Calculated properties

| crystal | method | remark | energy of formation per atom [eV/atom] |
|---|---|---|---|
| non-crystalline Si14.5Sr13.7Al7.4Ti3.5O60.9 | r²SCAN | a learned potential made the glass | -3.160 |
| non-crystalline Si–Sc–Ti–O–N (25.6 at.% Si, 6.7 at.% Sc, 2.8 at.% Ti, 61 at.% O and 3.9 at.% N) | r²SCAN | a learned potential made the glass | -2.932 |
| non-crystalline Mg–Si–Ti–O–N (21.1 at.% Mg, 19.4 at.% Si, 2.6 at.% Ti, 40.4 at.% O and 16.5 at.% N) | r²SCAN | a learned potential made the glass | -2.366 |
| non-crystalline Al21.6Si12Mg5O61.4 | r²SCAN | a learned potential made the glass | -3.020 |
| amorphous Si74Ta26 oxynitride with 14% N | r²SCAN | a learned potential made the glass | -2.594 |
| non-crystalline Mg15.3Si13.7Al5.6La5.6O59.7 | r²SCAN | a learned potential made the glass | -3.093 |
| non-crystalline Si–Al–Y–O–N (21.6 at.% Si, 9.7 at.% Al, 7.3 at.% Y, 46.6 at.% O and 14.7 at.% N) | r²SCAN | a learned potential made the glass | -2.640 |
| non-crystalline Si23.2Al6.7Ti3.2Mg2.1O64.9 | r²SCAN | a learned potential made the glass | -2.965 |
| non-crystalline Al16Si14.5Y6.7O62.9 | r²SCAN | a learned potential made the glass | -3.164 |
| non-crystalline Al–Si–O–N (20.2 at.% Al, 19.4 at.% Si, 43.5 at.% O and 16.9 at.% N) | r²SCAN | a learned potential made the glass | -2.410 |
| non-crystalline Al–Si–Sr–O–N (19.9 at.% Al, 16.1 at.% Si, 6.3 at.% Sr, 36.3 at.% O and 21.3 at.% N) | r²SCAN | a learned potential made the glass | -2.349 |
| a-Sb$_{18}$Si$_{11}$S$_{71}$ | r2SCAN+D3 | a learned potential made the glass | -0.285 |
| non-crystalline GeSiSe (atomic ratio Ge:Si:Se = 22:15:63) | r2SCAN+D3 | a learned potential made the glass | -0.278 |
| non-crystalline Si16.9Ta10.1Y5.5O67.4 | r²SCAN | a learned potential made the glass | -3.047 |
| non-crystalline La20.1Si10.6Al7.2O62.1 | r²SCAN | a learned potential made the glass | -3.421 |
| non-crystalline GeTeSe (atomic ratio Ge:Te:Se = 28:16.6:55.4) | r2SCAN+D3 | a learned potential made the glass | -0.126 |
| non-crystalline GeSiSbSeS (atomic ratio Ge:Si:Sb:Se:S = 10:18:17:39:15.9) | r2SCAN+D3 | a learned potential made the glass | -0.296 |
| amorphous Si68Al22Sc10 oxide | r²SCAN | a learned potential made the glass | -3.002 |
| non-crystalline GeAsSeS (atomic ratio Ge:As:Se:S = 20:38:5.9:36.1) | r2SCAN+D3 | a learned potential made the glass | -0.084 |
| non-crystalline Si–Sr–O–N (32.7 at.% Si, 3.6 at.% Sr, 52.8 at.% O and 10.8 at.% N) | r²SCAN | a learned potential made the glass | -2.584 |
| non-crystalline GeSiTeSe (atomic ratio Ge:Si:Te:Se = 29:9:47.7:14.3) | r2SCAN+D3 | a learned potential made the glass | -0.026 |
| amorphous Sb17Te83 | r2SCAN+D3 | a learned potential made the glass | 0.056 |
| non-crystalline Al–Si–O–N (21.9 at.% Al, 17.9 at.% Si, 43.4 at.% O and 16.9 at.% N) | r²SCAN | a learned potential made the glass | -2.436 |
| non-crystalline SbTe4 | r2SCAN+D3 | a learned potential made the glass | 0.049 |